Simulation summary

compound, symmetry, system, functional, remark, ideal biaxial strength (first peak of the true stress) [GPa], engineering biaxial strain at the peak stress [%], ratio of the ideal strength to the biaxial modulus
gallium(III) antimonide, F-43m, "stretched equally in all directions within (111), thickness unconstrained", DFT-r2SCAN, not checked against measurements, 9.37, 20, 0.075